Computed values

AgZn<sub>2</sub>AlS<sub>4</sub> (I-42m), substitutional Hg impurity at the Al site, 1 out of 4 by r2SCAN-L (remark: doubtful) -> net spin moment of the cell 0.333 μB, largest spin moment on one atom 0.042 μB
Rb<sub>2</sub>GeClBr<sub>3</sub> (Immm), neutral Cl vacancy, periodic cell with 35 atoms by r2SCAN -> net spin moment of the cell 1 μB, largest spin moment on one atom 0.128 μB